Simulation summary

clean (110) surface of molybdenum, O atom (in Cl3OW; bonded to W, and to Mo of the surface) of reacted WOCl4 (split into Cl3OW (on Mo) and Cl (on Mo)), adsorbed at a surface density of 0.89 × 10¹⁴ per cm² / RPBE ΔSCF on r2SCAN+rVV10 geometries (remark: its lab check passed, but had no case like this; other products may be lower) / O 1s binding energy (referenced to the Fermi level, calibrated to one measured line): 530.24 eV
(111) facet of Y2O3 in the bixbyite structure, hydroxylated to 3.1 bridging OH per nm², surface O atom (bonded to Y, and to Ti of the adsorbate; 0.8 Å above the adsorbate-free surface's top heavy atom) beside the adsorbed product of the step O-H* + TiCl4 → O-TiCl3* + HCl, adsorbed at a surface density of 0.52 × 10¹⁴ per cm² / PBEsol ΔSCF on r2SCAN+rVV10 geometries (remark: its lab check passed, but had no case like this; the product may have lower forms) / O 1s binding energy (referenced to the vacuum level of the adsorbate-free surface, calibrated to one measured line): 533.93 eV / XPS chemical shift of O 1s from the substrate component: 0.78 eV
(0001) surface of β-Si3N4 with NH2 and NH coverages of 6.0 and 6.0 nm⁻², O atom (in a molecule with no bond to the surface; bonded to C and Si; one of 3 alike) of intact adsorbed (3-aminopropyl)triethoxysilane, adsorbed at a surface density of 0.67 × 10¹⁴ per cm² / PBEsol ΔSCF on r2SCAN+rVV10 geometries (remark: its lab check passed, but had no case like this) / O 1s binding energy (referenced to the vacuum level of the adsorbate-free surface, calibrated to one measured line): 536.76 eV
hydroxylated m-HfO2(-111) surface with terminal OH, bridging OH and H2O coverages of 2.3, 2.3 and 2.3 nm⁻², O atom (bonded to H and C; accepting an H bond from O, donating an H bond to O) of intact adsorbed hexafluoroacetylacetone (enol), adsorbed at a surface density of 0.76 × 10¹⁴ per cm² / HSE06 ΔSCF on r2SCAN+rVV10 geometries (remark: its lab check passed, but had no case like this; at best metastable, as a reacted form is lower; a bond of the surface opens) / O 1s binding energy (referenced to the vacuum level of the adsorbate-free surface, calibrated to one measured line): 537.61 eV / XPS chemical shift of O 1s from the substrate component: 2.89 eV
clean (0001) surface of cobalt, O atom (bonded to H and C) of intact adsorbed tBuCOOH, adsorbed at a surface density of 1.19 × 10¹⁴ per cm² / RPBE ΔSCF on r2SCAN+rVV10 geometries (remark: its lab check passed, but had no case like this) / O 1s binding energy (referenced to the Fermi level, calibrated to one measured line): 533.50 eV
hydroxylated monoclinic ZrO2(-111) surface (4.5 bridging OH/nm²), surface O atom (bonded to H and Zr, and to Hf of the adsorbate; 0.9 Å above the adsorbate-free surface's top heavy atom) beside intact adsorbed Hf(OMe)4, adsorbed at a surface density of 0.75 × 10¹⁴ per cm² / HSE06 ΔSCF on r2SCAN+rVV10 geometries (remark: its lab check passed, but had no case like this; a bond of the surface opens) / O 1s binding energy (referenced to the vacuum level of the adsorbate-free surface, calibrated to one measured line): 536.30 eV / XPS chemical shift of O 1s from the substrate component: 1.67 eV
pristine (0001) facet of α-phase Al2O3, surface O atom (bonded to 3 Al, and to C of the adsorbate; level with the adsorbate-free surface's top heavy atom) beside intact adsorbed HCHO, adsorbed at a surface density of 0.73 × 10¹⁴ per cm² / r2SCAN ΔSCF on r2SCAN+rVV10 geometries / O 1s binding energy (referenced to the vacuum level of the adsorbate-free surface, calibrated to one measured line): 536.94 eV / XPS chemical shift of O 1s from the substrate component: 1.60 eV / initial-state component of the O 1s binding energy shift with respect to the substrate line: 1.37 eV / final-state relaxation term in BE(O 1s) − BE(substrate O 1s): 0.23 eV
bare α-quartz SiO2(0001), closed by siloxane bridges, surface O atom (bonded to 2 Si, and to Hf of the adsorbate; level with the adsorbate-free surface's top heavy atom; one of 2 alike) beside the adsorbed product of the step HfCl4 → HfCl3* + Cl*, coverage 0.70 per nm² / PBEsol ΔSCF on r2SCAN+rVV10 geometries (remark: its lab check passed, but had no case like this; the product may have lower forms) / O 1s binding energy (referenced to the vacuum level of the adsorbate-free surface, calibrated to one measured line): 538.93 eV / XPS chemical shift of O 1s from the substrate component: 0.64 eV
clean (100)-oriented MgO surface, surface O atom (bonded to 5 Mg, and to Ti of the adsorbate; 0.2 Å above the adsorbate-free surface's top heavy atom) beside the adsorbed product of the step TiCl4 → TiCl3* + Cl*, adsorbed at a surface density of 0.71 × 10¹⁴ per cm² / HSE06 ΔSCF on r2SCAN+rVV10 geometries (remark: its lab check passed, but had no case like this; the product may have lower forms) / O 1s binding energy (referenced to the vacuum level of the adsorbate-free surface, calibrated to one measured line): 534.49 eV / XPS chemical shift of O 1s from the substrate component: 0.80 eV
bare (10-10) facet of hexagonal wurtzite ZnO, surface O atom (bonded to 2 Zn, and to Si of the adsorbate; level with the adsorbate-free surface's top heavy atom) beside reacted SiH4 (split into SiH3 (on O) and H (on Zn)), adsorbed at a surface density of 0.75 × 10¹⁴ per cm² / HSE06 ΔSCF on r2SCAN+rVV10 geometries (remark: its lab check passed, but had no case like this; other products may be lower) / O 1s binding energy (referenced to the vacuum level of the adsorbate-free surface, calibrated to one measured line): 536.57 eV / XPS chemical shift of O 1s from the substrate component: 1.20 eV
amorphous Ta2O5 with 4.7 OH groups/nm², surface O atom (bonded to 2 Ta; 2.0 Å below the adsorbate-free surface's top heavy atom) beside the adsorbed product of the step O-Zr(C5H5)(NMe2)2* + H2O → O-Zr(C5H5)(NMe2)(OH)* + HNMe2 (earlier: ZrCp(NMe2)3 binds at O-H and loses NMe2 as HNMe2), adsorbed at a surface density of 0.79 × 10¹⁴ per cm² / PBEsol ΔSCF on r2SCAN+rVV10 geometries (remark: its lab check passed, but had no case like this; one small patch, and a learned potential made the glass; the surface is metastable, as it has a lower form; the product may have lower forms) / O 1s binding energy (referenced to the vacuum level of the adsorbate-free surface, calibrated to one measured line): 534.76 eV / XPS chemical shift of O 1s from the substrate component: -0.59 eV
amorphous Si2N2O with 1.7 NH2, 3.4 OH and 3.4 NH per nm², O atom (in CH3O3S, which has no bond to the surface; bonded to S; accepting an H bond from N, accepting an H bond from O; one of 3 alike) of reacted MeSO3H (split into CH3O3S (with no bond to the surface) and H (on N)), coverage 0.85 per nm² / r2SCAN ΔSCF on r2SCAN+rVV10 geometries (remark: its lab check passed, but had no case like this; one small patch, and a learned potential made the glass; the surface is metastable, as it has a lower form; other products may be lower) / O 1s binding energy (referenced to the vacuum level of the adsorbate-free surface, calibrated to one measured line): 536.19 eV / XPS chemical shift of O 1s from the substrate component: -0.16 eV / initial-state component of the O 1s binding energy shift with respect to the substrate line: -0.59 eV / final-state relaxation term in BE(O 1s) − BE(substrate O 1s): 0.43 eV
(111) facet of In2O3 in the bixbyite structure, hydroxylated to 3.4 bridging OH per nm², surface O atom (bonded to In, and to Ta of the adsorbate; 0.3 Å above the adsorbate-free surface's top heavy atom) beside the adsorbed product of the step O-H* + Ta(NMe2)5 → O-Ta(NMe2)4* + HNMe2, adsorbed at a surface density of 0.56 × 10¹⁴ per cm² / HSE06 ΔSCF on r2SCAN+rVV10 geometries (remark: its lab check passed, but had no case like this; the product may have lower forms) / O 1s binding energy (referenced to the vacuum level of the adsorbate-free surface, calibrated to one measured line): 534.39 eV / XPS chemical shift of O 1s from the substrate component: 0.56 eV
beta-Ga2O3 (010) (clean surface), surface O atom (bonded to Ga, and to Zr of the adsorbate; 1.1 Å above the adsorbate-free surface's top heavy atom) beside reacted ZrCl4 (split into Cl3Zr (on Ga and O) and Cl (on Ga)), adsorbed at a surface density of 0.73 × 10¹⁴ per cm² / r2SCAN ΔSCF on r2SCAN+rVV10 geometries (remark: its lab check passed, but had no case like this; the surface is metastable, as it has a lower form; other products may be lower) / O 1s binding energy (referenced to the vacuum level of the adsorbate-free surface, calibrated to one measured line): 535.67 eV / XPS chemical shift of O 1s from the substrate component: -0.67 eV / initial-state component of the O 1s binding energy shift with respect to the substrate line: -0.46 eV / final-state relaxation term in BE(O 1s) − BE(substrate O 1s): -0.21 eV
Si(100)-(2×1), with one OH and one H on each dimer, and every OH on the same side of the row, surface O atom (bonded to H and Si, and to Ti of the adsorbate; donating an H bond to O; level with the adsorbate-free surface's top heavy atom) beside intact adsorbed TiBr4, coverage 0.85 per nm² / HSE06 ΔSCF on r2SCAN+rVV10 geometries (remark: its lab check passed, but had no case like this; the surface is metastable, as it has a lower form) / O 1s binding energy (referenced to the vacuum level of the adsorbate-free surface, calibrated to one measured line): 537.09 eV
hydroxylated rutile SnO2(110), with 4.7 terminal OH and 4.7 bridging OH per nm², surface O atom (bonded to 2 Sn, and to In of the adsorbate; 0.7 Å below the adsorbate-free surface's top heavy atom) beside the adsorbed product of the step O-H* + InMe3 → O-InMe2* + CH4, coverage 0.78 per nm² / PBEsol ΔSCF on r2SCAN+rVV10 geometries (remark: its lab check passed, but had no case like this; the product may have lower forms) / O 1s binding energy (referenced to the vacuum level of the adsorbate-free surface, calibrated to one measured line): 535.82 eV / XPS chemical shift of O 1s from the substrate component: -0.12 eV
hydroxylated hexagonal La2O3(0001), with 10.0 OH per nm², surface O atom (bonded to H and 3 La; donating an H bond to S; 0.7 Å below the adsorbate-free surface's top heavy atom) beside reacted H2S (split into SH (on La) and H (on O)), coverage 0.83 per nm² / r2SCAN ΔSCF on r2SCAN+rVV10 geometries (remark: its lab check passed, but had no case like this; one of several forms of this termination; the surface is metastable, as it has a lower form; other products may be lower; a little less sure, as it converged slowly) / O 1s binding energy (referenced to the vacuum level of the adsorbate-free surface, calibrated to one measured line): 534.11 eV
Ti3AlC(001)/monoclinic HfO2(001)/Ti3AlC(001), added O atom (bonded to 1 Al at 1.86 Å and 2 Hf at 2.02 to 2.20 Å; 1.9 Å into the monoclinic HfO2(001) from the electrode's outer plane) at interstitial O (1.9 Å into the monoclinic HfO2(001) from the electrode's outer plane) in a stack / r2SCAN ΔSCF (remark: atoms' shifts narrowly missed their lab check; one small model of the interface; the stack's own moments are left out; the oxide's binding energies are probably too high) / O 1s BE (vs. E_F, calibrated to one measured line): 530.90 eV
amorphous InGaZnO4 with 6.9 OH groups/nm², surface O atom (bonded to Ga and In, and to Ti of the adsorbate; 0.4 Å below the adsorbate-free surface's top heavy atom) beside the adsorbed product of the step O-Ti(NMe2)3* + H2O → O-Ti(NMe2)2(OH)* + HNMe2 (earlier: Ti(NMe2)4 binds at O-H and loses NMe2 as HNMe2), adsorbed at a surface density of 0.86 × 10¹⁴ per cm² / PBEsol ΔSCF on r2SCAN+rVV10 geometries (remark: its lab check passed, but had no case like this; one small patch, and a learned potential made the glass; the surface is metastable, as it has a lower form; the product may have lower forms) / O 1s binding energy (referenced to the vacuum level of the adsorbate-free surface, calibrated to one measured line): 534.70 eV / XPS chemical shift of O 1s from the substrate component: 0.05 eV
OH-terminated anatase TiO2(001) (4.7 terminal OH nm⁻²), O atom (in C8H19O3Ti; bonded to H and Ti, and to Ti of the surface; donating an H bond to O) of the adsorbed product of the step O-Ti(OtBu)3* + H2O → O-Ti(OH)(OtBu)2* + tBuOH (earlier: Ti(OtBu)4 binds at O-H and loses OtBu as tBuOH), adsorbed at a surface density of 0.78 × 10¹⁴ per cm² / HSE06 ΔSCF on r2SCAN+rVV10 geometries (remark: its lab check passed, but had no case like this; the real surface's full reconstruction is left out; the product may have lower forms) / O 1s binding energy (referenced to the vacuum level of the adsorbate-free surface, calibrated to one measured line): 537.00 eV / XPS chemical shift of O 1s from the substrate component: 1.25 eV
W(110) with half a monolayer of O adsorbed at three-fold hollows in a (2×1) pattern, surface O atom (bonded to 3 W, and to Ti of the adsorbate; 0.3 Å above the adsorbate-free surface's top heavy atom; one of 2 alike) beside the adsorbed product of the step TiCl4 → TiCl3* + Cl*, adsorbed at a surface density of 0.88 × 10¹⁴ per cm² / PBEsol ΔSCF on r2SCAN+rVV10 geometries (remark: its lab check passed, but had no case like this; the product may have lower forms) / O 1s binding energy (referenced to the Fermi level, calibrated to one measured line): 531.37 eV
Ru(0001), with a quarter layer of O in hcp hollows (2×2), O atom (bonded to C and Hf, and to Ru of the surface; one of 2 alike) of intact adsorbed Hf(OtBu)4, coverage 0.57 per nm² / r2SCAN ΔSCF on r2SCAN+rVV10 geometries (remark: its lab check passed, but had no case like this; a bond of the surface opens) / O 1s binding energy (referenced to the Fermi level, calibrated to one measured line): 530.28 eV
TiN(111)–Hf0.5Zr0.5O2–TiN(111) sandwich structure with Hf0.5Zr0.5O2 in the orthorhombic phase, O atom (bonded to 1 Zr at 2.02 Å and 3 Ti at 2.09 to 2.11 Å; 3.0 Å from the defect's centre; 1.1 Å outside the electrode's outer plane that the polarization points towards) at interstitial N (1.4 Å outside the electrode's outer plane that the polarization points towards) in a stack / LAK ΔSCF on r2SCAN geometries (remark: atoms' shifts narrowly missed their lab check; one small model of the interface; the stack's own moments are left out; the oxide's binding energies are probably too high) / O 1s BE (vs. E_F, calibrated to one measured line): 531.24 eV
TaN(001)/a-Al2O3/TaN(001) MIM structure with 4.8 added oxygen atoms per nm², added O atom (bonded to 1 Ta at 1.77 Å and 1 Al at 1.91 Å with an angle of 168°; 2.0 Å into the amorphous Al2O3 from the electrode's outer plane) at interstitial O (2.0 Å into the amorphous Al2O3 from the electrode's outer plane) in a stack / PBEsol ΔSCF on r2SCAN geometries (remark: atoms' shifts narrowly missed their lab check; one small model of the interface; the stack has a lower, rebuilt form; includes a wider rearrangement of the stack; atoms move off their sites; the oxide's binding energies are probably too high) / O 1s BE (vs. E_F, calibrated to one measured line): 530.55 eV
clean (111) surface of platinum, O atom (bonded to H and C; donating an H bond to O) of intact adsorbed hexafluoroacetylacetone (enol), adsorbed at a surface density of 0.94 × 10¹⁴ per cm² / RPBE ΔSCF on r2SCAN+rVV10 geometries (remark: its lab check passed, but had no case like this) / O 1s binding energy (referenced to the Fermi level, calibrated to one measured line): 531.99 eV
clean (111) surface of aluminum, O atom (in CO; bonded to C) of the adsorbed product of the step CoCp(CO)2 → Co(C5H5)(CO)* + CO*, adsorbed at a surface density of 0.91 × 10¹⁴ per cm² / r2SCAN ΔSCF on r2SCAN+rVV10 geometries (remark: its lab check passed, but had no case like this; the product may have lower forms) / O 1s binding energy (referenced to the Fermi level, calibrated to one measured line): 532.64 eV
clean (111) surface of rhodium, O atom (in C5H7O2; bonded to C, and to 2 Rh of the surface) of the adsorbed product of the step Cu(acac)2 → Cu(acac)* + acac*, adsorbed at a surface density of 1.01 × 10¹⁴ per cm² / RPBE ΔSCF on r2SCAN+rVV10 geometries (remark: its lab check passed, but had no case like this; the product may have lower forms) / O 1s binding energy (referenced to the Fermi level, calibrated to one measured line): 530.48 eV
GaN(10-10) with one OH on each surface Ga atom and one H on each surface N atom, surface O atom (bonded to Ga, and to Hf of the adsorbate; accepting an H bond from N; 0.1 Å below the adsorbate-free surface's top heavy atom) beside reacted Hf(NMe2)4 (split into C6H18HfN3 (on O) and C2H7N (with H from the slab, with no bond to the surface)), adsorbed at a surface density of 1.01 × 10¹⁴ per cm² / HSE06 ΔSCF on r2SCAN+rVV10 geometries (remark: its lab check passed, but had no case like this; other products may be lower) / O 1s binding energy (referenced to the vacuum level of the adsorbate-free surface, calibrated to one measured line): 534.13 eV